First-principles data

Compound & Space group & Method & K$_{0}$ [GPa] \\
\hline
ScInCu$_{2}$O$_{4}$ & P-3m1 & WC & 139 \\
AgScF$_{4}$ & R-3m & SevenNet-0 (machine-learned potential) & 73 \\